Computed values

With r²SCAN + a Boltzmann size-effect model, we obtain for cubic Laves phase Al2Lu in Fd-3m (single-crystalline, (110) top surface, I ∥ [1-10], specularity parameter p = 0 at all surfaces) (remark: not checked against measurements; its bulk resistivity comes from a calculation that missed its lab check) a square-wire resistivity at 295 K and 5 nm linewidth of 49.0 micro-ohm cm, a square-wire resistivity at 295 K and 10 nm linewidth of 34.6 micro-ohm cm and a square-wire resistivity at 295 K and 20 nm linewidth of 27.4 micro-ohm cm.

Calculations on CrB-type YSi in Cmcm (averaged over orientations, single crystal with fully diffuse surfaces) with PBEsol + a Boltzmann size-effect model (remark: not checked against measurements; its bulk resistivity comes from a calculation that missed its lab check) yield a square-wire resistivity at 295 K and 5 nm linewidth of 109 micro-ohm cm, a square-wire resistivity at 295 K and 10 nm linewidth of 72.5 micro-ohm cm, a square-wire resistivity at 295 K and 20 nm linewidth of 54.6 micro-ohm cm and a square-wire resistivity at 295 K and 50 nm linewidth of 44.4 micro-ohm cm.

With r²SCAN + a Boltzmann size-effect model, we obtain for CaZn2Al2 in I4/mmm ((100) single crystal, in-plane transport perpendicular to [010], fully diffuse surface scattering (p = 0)) (remark: not checked against measurements; its bulk resistivity comes from a calculation that missed its lab check) a square-wire resistivity at 295 K and 5 nm linewidth of 26.1 micro-ohm cm, a square-wire resistivity at 295 K and 10 nm linewidth of 18.8 micro-ohm cm and a square-wire resistivity at 295 K and 20 nm linewidth of 14.7 micro-ohm cm.

With r²SCAN + a Boltzmann size-effect model, we obtain for Pt2Si in I4/mmm ((111) top surface, current in that plane and perpendicular to [1-10], single crystal with fully diffuse surfaces) (remark: not checked against measurements; its bulk resistivity comes from a calculation that missed its lab check) a square-wire resistivity at 295 K and 5 nm linewidth of 19.7 micro-ohm cm, a square-wire resistivity at 295 K and 10 nm linewidth of 12.2 micro-ohm cm and a square-wire resistivity at 295 K and 20 nm linewidth of 8.11 micro-ohm cm.

Calculations on delta-Ni3Sb ((100)-oriented top face, current direction [001], single-crystalline, specularity p = 0, a axis shorter than b) with r²SCAN + a Boltzmann size-effect model (remark: not checked against measurements; its bulk resistivity comes from a calculation that missed its lab check) yield a square-wire resistivity at 295 K and 5 nm linewidth of 29.4 micro-ohm cm, a square-wire resistivity at 295 K and 10 nm linewidth of 20.1 micro-ohm cm and a square-wire resistivity at 295 K and 20 nm linewidth of 15.6 micro-ohm cm.

Calculations on TiPt8 in I4/mmm (grain-boundary-free, perfectly rough surfaces (p = 0), orientationally averaged) with PBEsol + a Boltzmann size-effect model (remark: not checked against measurements; its bulk resistivity comes from a calculation that missed its lab check) yield a square-wire resistivity at 295 K and 5 nm linewidth of 26.4 micro-ohm cm, a square-wire resistivity at 295 K and 10 nm linewidth of 18.6 micro-ohm cm, a square-wire resistivity at 295 K and 20 nm linewidth of 14.6 micro-ohm cm and a square-wire resistivity at 295 K and 50 nm linewidth of 12.2 micro-ohm cm.

With RPBE + a Boltzmann size-effect model, we obtain for tungsten aluminium boride in Cmcm (grain-boundary-free, perfectly rough surfaces (p = 0), orientationally averaged) (remark: not checked against measurements; its bulk resistivity comes from a calculation that missed its lab check) a square-wire resistivity at 295 K and 5 nm linewidth of 98.9 micro-ohm cm, a square-wire resistivity at 295 K and 10 nm linewidth of 65.3 micro-ohm cm, a square-wire resistivity at 295 K and 20 nm linewidth of 48.1 micro-ohm cm and a square-wire resistivity at 295 K and 50 nm linewidth of 38.1 micro-ohm cm.

With r²SCAN + spin-orbit coupling + a Boltzmann size-effect model, we obtain for CaPd2P2 in I4/mmm (grain-boundary-free, perfectly rough surfaces (p = 0), orientationally averaged) (remark: not checked against measurements; its bulk resistivity comes from a calculation that missed its lab check) a square-wire resistivity at 295 K and 5 nm linewidth of 54.9 micro-ohm cm, a square-wire resistivity at 295 K and 10 nm linewidth of 39.9 micro-ohm cm, a square-wire resistivity at 295 K and 20 nm linewidth of 32.2 micro-ohm cm and a square-wire resistivity at 295 K and 50 nm linewidth of 27.7 micro-ohm cm.

Calculations on D022 niobium trialuminide (TiAl3 prototype, tI8, grain-boundary-free, fully diffuse surfaces, orientationally averaged) with r²SCAN + spin-orbit coupling + a Boltzmann size-effect model (remark: not checked against measurements; its bulk resistivity comes from a calculation that missed its lab check) yield a square-wire resistivity at 295 K and 5 nm linewidth of 204 micro-ohm cm, a square-wire resistivity at 295 K and 10 nm linewidth of 119 micro-ohm cm, a square-wire resistivity at 295 K and 20 nm linewidth of 74.0 micro-ohm cm and a square-wire resistivity at 295 K and 50 nm linewidth of 45.2 micro-ohm cm.

With r²SCAN + spin-orbit coupling + a Boltzmann size-effect model, we obtain for MgIn in P4/mmm (averaged over orientations, single crystal with fully diffuse surfaces) (remark: not checked against measurements; its bulk resistivity comes from a calculation that missed its lab check) a square-wire resistivity at 295 K and 5 nm linewidth of 22.7 micro-ohm cm, a square-wire resistivity at 295 K and 10 nm linewidth of 14.1 micro-ohm cm, a square-wire resistivity at 295 K and 20 nm linewidth of 9.74 micro-ohm cm and a square-wire resistivity at 295 K and 50 nm linewidth of 7.16 micro-ohm cm.

Calculations on h-HfRuP (single-crystalline, (0001) top surface, I ∥ [11-20], specularity parameter p = 0 at all surfaces) with PBEsol + a Boltzmann size-effect model (remark: not checked against measurements; its bulk resistivity comes from a calculation that missed its lab check; the lattice has imaginary phonons at 295 K in one or more functionals; the mean free path is too short for Boltzmann transport to be reliable) yield a square-wire resistivity at 295 K and 5 nm linewidth of 503 micro-ohm cm, a square-wire resistivity at 295 K and 10 nm linewidth of 462 micro-ohm cm and a square-wire resistivity at 295 K and 20 nm linewidth of 442 micro-ohm cm.

Calculations on MoIr3 in P63/mmc (averaged over orientations, single crystal with fully diffuse surfaces) with r²SCAN + a Boltzmann size-effect model (remark: not checked against measurements; its bulk resistivity comes from a calculation that missed its lab check) yield a square-wire resistivity at 295 K and 5 nm linewidth of 33.7 micro-ohm cm, a square-wire resistivity at 295 K and 10 nm linewidth of 24.1 micro-ohm cm, a square-wire resistivity at 295 K and 20 nm linewidth of 19.2 micro-ohm cm and a square-wire resistivity at 295 K and 50 nm linewidth of 16.4 micro-ohm cm.